crystal	symmetry	system	method	remark	net magnetic moment μ [Bohr magnetons per atom]
FeCo$_{3}$Ni$_{8}$	P$\bar{3}$1m	-	GAM	-	1.1
Mn$_{3}$NiSn$_{8}$	P422	-	r2SCAN	not the ground state	0.9
CrCoP	Pnma	-	TM	-	0.6
FeN$_{4}$(110) surface	P$\bar{1}$	7.1 Å film	PBEsol	-	0.0
CuPbF$_{6}$	R$\bar{3}$	-	MS-PBEl	-	0.1
ordered CoSn$_{0.5}$Ge$_{0.5}$(001) surface	P2$_{1}$/c	10.7 Å film	HSE06	-	0.7
RhPd$_{3}$(100) surface	I4/mmm	3.9 Å film	PBEsol	-	0.0
LaCo$_{2}$As$_{2}$(101) surface	I4/mmm	3.7 Å film	PBEsol	-	0.2